| Compound | Space group | Functional | Result |
|---|---|---|---|
| RaAm(PO4)2 | C2/c | r2SCAN | formation energy -2.89 eV per atom |
| YRh12B6 | R-3m | r2SCAN | bandwidth of hyperbolic dispersion 0.00 eV; mean ε2 over 800–2500 nm (interband only, no Drude term) 45 |
| rhombohedral MnTiF<sub>6</sub>·6H<sub>2</sub>O | R-3 | HSE06 | calculated electronic band gap 3.18 eV |
| hexagonal Sr<sub>6</sub>CrN<sub>5</sub> | P6<sub>3</sub>/mcm | r2SCAN | Cr–N nearest-neighbor distance 1.79 Å; Sr–N nearest-neighbor distance 2.57 Å |